Computed values

(110) rock-salt rubidium bromide surface, film 12.4 angstroms in thickness by LDA → VBM depth below vacuum 5.61 eV